First-principles data

Compound  Symmetry  Case  Method  Remark  Result
PdTe5  P2/m  +3.6% shear strain between [100] and [010]  PBEsol  -  density of states within about 0.2 eV of the Fermi level 0.429 states/eV per atom; energy relative to the unstrained cell 4.257 meV/atom; shear stress 1.296 GPa
tetragonal Rh₂ZnAl  #123  -  HSE06  -  density of states within about 0.2 eV of the Fermi level 0.213 states/eV per atom; mean Fermi velocity 9.256 10⁵ m/s; shear modulus (Hill average) 106.0 GPa; Young's modulus (Hill average) 270.5 GPa; elastic constant C11 334.1 GPa; elastic constant C12 140.2 GPa
hexagonal Mg₄Cu₂SnGe  #187  -  LAK  -  density of states within about 0.2 eV of the Fermi level 0.310 states/eV per atom
tetragonal Ga₂At₃  #141  biaxial ε∥ = -1.5%, (110) plane  SCAN+rVV10  doubtful  density of states within about 0.2 eV of the Fermi level 0.124 states/eV per atom
tetragonal TaMoVCrC₂  #99  uniaxial [110] strain of +2%, laterally clamped  LDA+SOC  -  density of states within about 0.2 eV of the Fermi level 0.555 states/eV per atom
PtAl7  Fmmm  -  r2SCAN  -  density of states within about 0.2 eV of the Fermi level 0.299 states/eV per atom
monoclinic Pd₃TeS₃Se₂  #8  in the unit cell of Pt₃TeS₃Se₂  LDA  -  density of states within about 0.2 eV of the Fermi level 0.410 states/eV per atom
tetragonal Y₃RuNi₂  #123  -  PBEsol  -  density of states within about 0.2 eV of the Fermi level 0.535 states/eV per atom; shear modulus (Hill average) 43.19 GPa; Young's modulus (Hill average) 113.5 GPa; elastic constant C11 182.6 GPa; elastic constant C12 56.46 GPa; elastic constant C13 69.84 GPa